First-principles data

Crystal; System; Theory; Remark; Result
gaseous Mg(NH2)(NEtMe); name: amido(ethylmethylamido)magnesium; G0W0@ωB97X-D3(BJ)//ωB97X-D3(BJ); -; binding energy of occupied level 1 (counted from the highest, with levels of like energy grouped) 7.6 eV
gaseous Te(iPr)2; name: diisopropyltellurium; G0W0@ωB97X-D3(BJ)//ωB97X-D3(BJ); -; binding energy of occupied level 1 (counted from the highest, with levels of like energy grouped) 7.5 eV
gaseous Pd(allyl); name: (allyl)palladium; G0W0@ωB97X-D3(BJ)//ωB97X-D3(BJ); not checked against measurements; "binding energy of occupied level 1 (counted from the highest, with levels of like energy grouped) 6.3 eV; binding energy of occupied level 2 (counted from the highest, with levels of like energy grouped) 8.2 eV; binding energy of occupied level 3 (counted from the highest, with levels of like energy grouped) 8.5 eV; binding energy of occupied level 4 (counted from the highest, with levels of like energy grouped) 8.7 eV; binding energy of occupied level 5 (counted from the highest, with levels of like energy grouped) 8.9 eV; binding energy of occupied level 6 (counted from the highest, with levels of like energy grouped) 9.0 eV"
gaseous Zr(NEt2)2; name: bis(diethylamido)zirconium; G0W0@ωB97X-D3(BJ)//ωB97X-D3(BJ); "not checked against measurements; a ground state's spin is unsure; spin-contaminated"; "binding energy of occupied level 1 (counted from the highest, with levels of like energy grouped) 5.4 eV; binding energy of occupied level 2 (counted from the highest, with levels of like energy grouped) 5.5 eV; binding energy of occupied level 3 (counted from the highest, with levels of like energy grouped) 8.1 eV; binding energy of occupied level 4 (counted from the highest, with levels of like energy grouped) 8.5 eV; binding energy of occupied level 5 (counted from the highest, with levels of like energy grouped) 10.4 eV; binding energy of occupied level 6 (counted from the highest, with levels of like energy grouped) 10.7 eV"
gaseous NiCl2(OH2); name: aquadichloronickel; G0W0@ωB97X-D3(BJ)//ωB97X-D3(BJ); not checked against measurements; "binding energy of occupied level 1 (counted from the highest, with levels of like energy grouped) 10.7 eV; binding energy of occupied level 2 (counted from the highest, with levels of like energy grouped) 11.0 eV; binding energy of occupied level 3 (counted from the highest, with levels of like energy grouped) 11.1 eV; binding energy of occupied level 4 (counted from the highest, with levels of like energy grouped) 11.2 eV; binding energy of occupied level 5 (counted from the highest, with levels of like energy grouped) 11.2 eV; binding energy of occupied level 6 (counted from the highest, with levels of like energy grouped) 11.5 eV"
gaseous InH2(NH2); name: amidodihydridoindium; G0W0@ωB97X-D3(BJ)//ωB97X-D3(BJ); -; binding energy of occupied level 1 (counted from the highest, with levels of like energy grouped) 9.3 eV
gaseous Se(CF3)Cl; name: chloro(trifluoromethyl)selenium; G0W0@ωB97X-D3(BJ)//ωB97X-D3(BJ); -; "binding energy of occupied level 1 (counted from the highest, with levels of like energy grouped) 9.9 eV; binding energy of occupied level 2 (counted from the highest, with levels of like energy grouped) 12.0 eV; binding energy of occupied level 3 (counted from the highest, with levels of like energy grouped) 13.2 eV; binding energy of occupied level 4 (counted from the highest, with levels of like energy grouped) 13.7 eV; binding energy of occupied level 5 (counted from the highest, with levels of like energy grouped) 14.4 eV; binding energy of occupied level 6 (counted from the highest, with levels of like energy grouped) 15.7 eV"
gaseous SiClBr3; name: tribromochlorosilane; G0W0@ωB97X-D3(BJ)//ωB97X-D3(BJ); -; "binding energy of occupied level 1 (counted from the highest, with levels of like energy grouped) 10.9 eV; binding energy of occupied level 2 (counted from the highest, with levels of like energy grouped) 11.2 eV; binding energy of occupied level 3 (counted from the highest, with levels of like energy grouped) 11.9 eV; binding energy of occupied level 4 (counted from the highest, with levels of like energy grouped) 12.6 eV; binding energy of occupied level 5 (counted from the highest, with levels of like energy grouped) 14.3 eV; binding energy of occupied level 6 (counted from the highest, with levels of like energy grouped) 14.7 eV"
gaseous HfF4(PMe3); name: tetrafluoro(trimethylphosphine)hafnium; G0W0@ωB97X-D3(BJ)//ωB97X-D3(BJ); not checked against measurements; "binding energy of occupied level 1 (counted from the highest, with levels of like energy grouped) 10.2 eV; binding energy of occupied level 2 (counted from the highest, with levels of like energy grouped) 12.8 eV; binding energy of occupied level 3 (counted from the highest, with levels of like energy grouped) 13.8 eV; binding energy of occupied level 4 (counted from the highest, with levels of like energy grouped) 14.3 eV; binding energy of occupied level 5 (counted from the highest, with levels of like energy grouped) 14.6 eV; binding energy of occupied level 6 (counted from the highest, with levels of like energy grouped) 14.9 eV"
gaseous MoMe5; name: pentamethylmolybdenum; G0W0@ωB97X-D3(BJ)//ωB97X-D3(BJ); not checked against measurements; "binding energy of occupied level 1 (counted from the highest, with levels of like energy grouped) 7.3 eV; binding energy of occupied level 2 (counted from the highest, with levels of like energy grouped) 9.4 eV; binding energy of occupied level 3 (counted from the highest, with levels of like energy grouped) 10.0 eV; binding energy of occupied level 4 (counted from the highest, with levels of like energy grouped) 10.4 eV; binding energy of occupied level 5 (counted from the highest, with levels of like energy grouped) 10.8 eV; binding energy of occupied level 6 (counted from the highest, with levels of like energy grouped) 12.4 eV"
gaseous WO2(NEt2)2; name: bis(diethylamido)dioxotungsten; G0W0@ωB97X-D3(BJ)//ωB97X-D3(BJ); not checked against measurements; "binding energy of occupied level 1 (counted from the highest, with levels of like energy grouped) 8.4 eV; binding energy of occupied level 2 (counted from the highest, with levels of like energy grouped) 9.5 eV; binding energy of occupied level 3 (counted from the highest, with levels of like energy grouped) 10.3 eV; binding energy of occupied level 4 (counted from the highest, with levels of like energy grouped) 10.7 eV; binding energy of occupied level 5 (counted from the highest, with levels of like energy grouped) 11.8 eV; binding energy of occupied level 6 (counted from the highest, with levels of like energy grouped) 11.9 eV"
gaseous WHF2; name: difluorohydridotungsten; G0W0@ωB97X-D3(BJ)//ωB97X-D3(BJ); "not checked against measurements; a ground state's spin is unsure"; "binding energy of occupied level 1 (counted from the highest, with levels of like energy grouped) 8.5 eV; binding energy of occupied level 2 (counted from the highest, with levels of like energy grouped) 9.4 eV; binding energy of occupied level 3 (counted from the highest, with levels of like energy grouped) 9.7 eV; binding energy of occupied level 4 (counted from the highest, with levels of like energy grouped) 12.4 eV; binding energy of occupied level 5 (counted from the highest, with levels of like energy grouped) 12.7 eV; binding energy of occupied level 6 (counted from the highest, with levels of like energy grouped) 15.1 eV"
gaseous Si(OH)(OtBu); name: (tert-butoxo)(hydroxo)silicon; G0W0@ωB97X-D3(BJ)//ωB97X-D3(BJ); -; "binding energy of occupied level 1 (counted from the highest, with levels of like energy grouped) 9.2 eV; binding energy of occupied level 2 (counted from the highest, with levels of like energy grouped) 11.0 eV; binding energy of occupied level 3 (counted from the highest, with levels of like energy grouped) 12.6 eV; binding energy of occupied level 4 (counted from the highest, with levels of like energy grouped) 12.8 eV; binding energy of occupied level 5 (counted from the highest, with levels of like energy grouped) 13.3 eV; binding energy of occupied level 6 (counted from the highest, with levels of like energy grouped) 13.8 eV"
gaseous WF6(SMe2); name: (dimethyl sulfide)hexafluorotungsten; G0W0@ωB97X-D3(BJ)//ωB97X-D3(BJ); not checked against measurements; "binding energy of occupied level 1 (counted from the highest, with levels of like energy grouped) 10.8 eV; binding energy of occupied level 2 (counted from the highest, with levels of like energy grouped) 12.7 eV; binding energy of occupied level 3 (counted from the highest, with levels of like energy grouped) 13.6 eV; binding energy of occupied level 4 (counted from the highest, with levels of like energy grouped) 14.0 eV; binding energy of occupied level 5 (counted from the highest, with levels of like energy grouped) 14.1 eV; binding energy of occupied level 6 (counted from the highest, with levels of like energy grouped) 14.5 eV"
gaseous Ti(SiMe3)(OMe)3; name: trimethoxo(trimethylsilyl)titanium; G0W0@ωB97X-D3(BJ)//ωB97X-D3(BJ); not checked against measurements; "binding energy of occupied level 1 (counted from the highest, with levels of like energy grouped) 7.7 eV; binding energy of occupied level 2 (counted from the highest, with levels of like energy grouped) 10.2 eV; binding energy of occupied level 3 (counted from the highest, with levels of like energy grouped) 10.3 eV; binding energy of occupied level 4 (counted from the highest, with levels of like energy grouped) 10.6 eV; binding energy of occupied level 5 (counted from the highest, with levels of like energy grouped) 10.8 eV; binding energy of occupied level 6 (counted from the highest, with levels of like energy grouped) 11.1 eV"
gaseous TaOI; name: iodooxotantalum; G0W0@ωB97X-D3(BJ)//ωB97X-D3(BJ); "not checked against measurements; a ground state's spin is unsure"; "binding energy of occupied level 1 (counted from the highest, with levels of like energy grouped) 8.0 eV; binding energy of occupied level 2 (counted from the highest, with levels of like energy grouped) 8.4 eV; binding energy of occupied level 3 (counted from the highest, with levels of like energy grouped) 10.2 eV; binding energy of occupied level 4 (counted from the highest, with levels of like energy grouped) 10.2 eV; binding energy of occupied level 5 (counted from the highest, with levels of like energy grouped) 10.5 eV; binding energy of occupied level 6 (counted from the highest, with levels of like energy grouped) 11.4 eV"
gaseous Bi(NH2); name: amidobismuth; G0W0@ωB97X-D3(BJ)//ωB97X-D3(BJ); not checked against measurements; "binding energy of occupied level 1 (counted from the highest, with levels of like energy grouped) 7.5 eV; binding energy of occupied level 2 (counted from the highest, with levels of like energy grouped) 8.2 eV; binding energy of occupied level 3 (counted from the highest, with levels of like energy grouped) 9.5 eV; binding energy of occupied level 4 (counted from the highest, with levels of like energy grouped) 10.2 eV; binding energy of occupied level 5 (counted from the highest, with levels of like energy grouped) 11.7 eV; binding energy of occupied level 6 (counted from the highest, with levels of like energy grouped) 12.3 eV"
gaseous Ru(PF3)2; name: bis(trifluorophosphine)ruthenium; G0W0@ωB97X-D3(BJ)//ωB97X-D3(BJ); "not checked against measurements; a ground state's spin is unsure"; "binding energy of occupied level 1 (counted from the highest, with levels of like energy grouped) 7.7 eV; binding energy of occupied level 2 (counted from the highest, with levels of like energy grouped) 8.8 eV; binding energy of occupied level 3 (counted from the highest, with levels of like energy grouped) 9.4 eV; binding energy of occupied level 4 (counted from the highest, with levels of like energy grouped) 9.6 eV; binding energy of occupied level 5 (counted from the highest, with levels of like energy grouped) 10.1 eV; binding energy of occupied level 6 (counted from the highest, with levels of like energy grouped) 13.0 eV"
gaseous TaH2F2; name: difluorodihydridotantalum; G0W0@ωB97X-D3(BJ)//ωB97X-D3(BJ); not checked against measurements; "binding energy of occupied level 1 (counted from the highest, with levels of like energy grouped) 8.1 eV; binding energy of occupied level 2 (counted from the highest, with levels of like energy grouped) 11.7 eV; binding energy of occupied level 3 (counted from the highest, with levels of like energy grouped) 12.2 eV; binding energy of occupied level 4 (counted from the highest, with levels of like energy grouped) 12.6 eV; binding energy of occupied level 5 (counted from the highest, with levels of like energy grouped) 15.8 eV; binding energy of occupied level 6 (counted from the highest, with levels of like energy grouped) 16.3 eV"
gaseous NbFCl4; name: tetrachlorofluoroniobium; G0W0@ωB97X-D3(BJ)//ωB97X-D3(BJ); not checked against measurements; "binding energy of occupied level 1 (counted from the highest, with levels of like energy grouped) 11.6 eV; binding energy of occupied level 2 (counted from the highest, with levels of like energy grouped) 12.4 eV; binding energy of occupied level 3 (counted from the highest, with levels of like energy grouped) 12.5 eV; binding energy of occupied level 4 (counted from the highest, with levels of like energy grouped) 12.8 eV; binding energy of occupied level 5 (counted from the highest, with levels of like energy grouped) 13.4 eV; binding energy of occupied level 6 (counted from the highest, with levels of like energy grouped) 14.4 eV"
gaseous CH2FCF3; name: 1,1,1,2-tetrafluoroethane; G0W0@ωB97X-D3(BJ)//ωB97X-D3(BJ); -; "binding energy of occupied level 1 (counted from the highest, with levels of like energy grouped) 13.8 eV; binding energy of occupied level 2 (counted from the highest, with levels of like energy grouped) 14.3 eV; binding energy of occupied level 3 (counted from the highest, with levels of like energy grouped) 15.6 eV; binding energy of occupied level 4 (counted from the highest, with levels of like energy grouped) 16.1 eV; binding energy of occupied level 5 (counted from the highest, with levels of like energy grouped) 16.4 eV; binding energy of occupied level 6 (counted from the highest, with levels of like energy grouped) 17.2 eV"
gaseous AsH2(OiPr); name: isopropoxyarsine; G0W0@ωB97X-D3(BJ)//ωB97X-D3(BJ); -; "binding energy of occupied level 1 (counted from the highest, with levels of like energy grouped) 10.1 eV; binding energy of occupied level 2 (counted from the highest, with levels of like energy grouped) 10.3 eV; binding energy of occupied level 3 (counted from the highest, with levels of like energy grouped) 11.3 eV; binding energy of occupied level 4 (counted from the highest, with levels of like energy grouped) 12.6 eV; binding energy of occupied level 5 (counted from the highest, with levels of like energy grouped) 13.0 eV; binding energy of occupied level 6 (counted from the highest, with levels of like energy grouped) 13.7 eV"
gaseous AsFCl2; name: dichlorofluoroarsine; G0W0@ωB97X-D3(BJ)//ωB97X-D3(BJ); -; "binding energy of occupied level 1 (counted from the highest, with levels of like energy grouped) 11.3 eV; binding energy of occupied level 2 (counted from the highest, with levels of like energy grouped) 12.0 eV; binding energy of occupied level 3 (counted from the highest, with levels of like energy grouped) 12.3 eV; binding energy of occupied level 4 (counted from the highest, with levels of like energy grouped) 12.8 eV; binding energy of occupied level 5 (counted from the highest, with levels of like energy grouped) 13.5 eV; binding energy of occupied level 6 (counted from the highest, with levels of like energy grouped) 14.2 eV"
gaseous Ru(CO)2; name: dicarbonylruthenium; G0W0@ωB97X-D3(BJ)//ωB97X-D3(BJ); not checked against measurements; "binding energy of occupied level 1 (counted from the highest, with levels of like energy grouped) 7.3 eV; binding energy of occupied level 2 (counted from the highest, with levels of like energy grouped) 8.6 eV; binding energy of occupied level 3 (counted from the highest, with levels of like energy grouped) 9.8 eV; binding energy of occupied level 4 (counted from the highest, with levels of like energy grouped) 14.8 eV; binding energy of occupied level 5 (counted from the highest, with levels of like energy grouped) 15.1 eV; binding energy of occupied level 6 (counted from the highest, with levels of like energy grouped) 15.4 eV"
gaseous IrMeCl2; name: dichloro(methyl)iridium; G0W0@ωB97X-D3(BJ)//ωB97X-D3(BJ); not checked against measurements; "binding energy of occupied level 1 (counted from the highest, with levels of like energy grouped) 9.2 eV; binding energy of occupied level 2 (counted from the highest, with levels of like energy grouped) 9.4 eV; binding energy of occupied level 3 (counted from the highest, with levels of like energy grouped) 9.9 eV; binding energy of occupied level 4 (counted from the highest, with levels of like energy grouped) 10.0 eV; binding energy of occupied level 5 (counted from the highest, with levels of like energy grouped) 10.3 eV; binding energy of occupied level 6 (counted from the highest, with levels of like energy grouped) 11.8 eV"
gaseous ReMe4; name: tetramethylrhenium; G0W0@ωB97X-D3(BJ)//ωB97X-D3(BJ); not checked against measurements; "binding energy of occupied level 1 (counted from the highest, with levels of like energy grouped) 6.1 eV; binding energy of occupied level 2 (counted from the highest, with levels of like energy grouped) 6.7 eV; binding energy of occupied level 3 (counted from the highest, with levels of like energy grouped) 7.4 eV; binding energy of occupied level 4 (counted from the highest, with levels of like energy grouped) 10.2 eV; binding energy of occupied level 5 (counted from the highest, with levels of like energy grouped) 10.5 eV; binding energy of occupied level 6 (counted from the highest, with levels of like energy grouped) 10.6 eV"
gaseous ScCl2(NHMe); name: dichloro(methylamido)scandium; G0W0@ωB97X-D3(BJ)//ωB97X-D3(BJ); not checked against measurements; "binding energy of occupied level 1 (counted from the highest, with levels of like energy grouped) 9.7 eV; binding energy of occupied level 2 (counted from the highest, with levels of like energy grouped) 11.6 eV; binding energy of occupied level 3 (counted from the highest, with levels of like energy grouped) 11.6 eV; binding energy of occupied level 4 (counted from the highest, with levels of like energy grouped) 11.7 eV; binding energy of occupied level 5 (counted from the highest, with levels of like energy grouped) 12.2 eV; binding energy of occupied level 6 (counted from the highest, with levels of like energy grouped) 12.4 eV"
gaseous Zr(NH2)4; name: tetraamidozirconium; G0W0@ωB97X-D3(BJ)//ωB97X-D3(BJ); not checked against measurements; "binding energy of occupied level 1 (counted from the highest, with levels of like energy grouped) 9.1 eV; binding energy of occupied level 2 (counted from the highest, with levels of like energy grouped) 9.4 eV; binding energy of occupied level 3 (counted from the highest, with levels of like energy grouped) 9.8 eV; binding energy of occupied level 4 (counted from the highest, with levels of like energy grouped) 12.4 eV; binding energy of occupied level 5 (counted from the highest, with levels of like energy grouped) 12.7 eV; binding energy of occupied level 6 (counted from the highest, with levels of like energy grouped) 15.7 eV"
gaseous LaCl2(NiPr2); name: dichloro(diisopropylamido)lanthanum; G0W0@ωB97X-D3(BJ)//ωB97X-D3(BJ); not checked against measurements; "binding energy of occupied level 1 (counted from the highest, with levels of like energy grouped) 8.1 eV; binding energy of occupied level 2 (counted from the highest, with levels of like energy grouped) 10.0 eV; binding energy of occupied level 3 (counted from the highest, with levels of like energy grouped) 10.7 eV; binding energy of occupied level 4 (counted from the highest, with levels of like energy grouped) 10.9 eV; binding energy of occupied level 5 (counted from the highest, with levels of like energy grouped) 11.1 eV; binding energy of occupied level 6 (counted from the highest, with levels of like energy grouped) 11.5 eV"
gaseous SnH3(OiPr); name: trihydrido(isopropoxo)tin; G0W0@ωB97X-D3(BJ)//ωB97X-D3(BJ); -; binding energy of occupied level 1 (counted from the highest, with levels of like energy grouped) 9.9 eV
gaseous Ni(iPr-amd); name: (N,N'-diisopropylacetamidinato)nickel; G0W0@ωB97X-D3(BJ)//ωB97X-D3(BJ); not checked against measurements; "binding energy of occupied level 1 (counted from the highest, with levels of like energy grouped) 6.5 eV; binding energy of occupied level 2 (counted from the highest, with levels of like energy grouped) 6.6 eV; binding energy of occupied level 3 (counted from the highest, with levels of like energy grouped) 6.9 eV; binding energy of occupied level 4 (counted from the highest, with levels of like energy grouped) 7.2 eV; binding energy of occupied level 5 (counted from the highest, with levels of like energy grouped) 7.7 eV; binding energy of occupied level 6 (counted from the highest, with levels of like energy grouped) 7.7 eV"
gaseous HfMeF3; name: trifluoro(methyl)hafnium; G0W0@ωB97X-D3(BJ)//ωB97X-D3(BJ); not checked against measurements; "binding energy of occupied level 1 (counted from the highest, with levels of like energy grouped) 11.0 eV; binding energy of occupied level 2 (counted from the highest, with levels of like energy grouped) 14.4 eV; binding energy of occupied level 3 (counted from the highest, with levels of like energy grouped) 15.1 eV; binding energy of occupied level 4 (counted from the highest, with levels of like energy grouped) 15.6 eV; binding energy of occupied level 5 (counted from the highest, with levels of like energy grouped) 16.2 eV; binding energy of occupied level 6 (counted from the highest, with levels of like energy grouped) 22.3 eV"